Computed values

ordered In0.25Al0.75As0.125P0.125Sb0.75 (space group Cm) by SCAN+rVV10 (remark: doubtful: it includes the strain energy of another functional's geometry) => mixing energy relative to InAl3AsSb3 and InAl3PSb3 in the Pm structure 0.124 meV per atom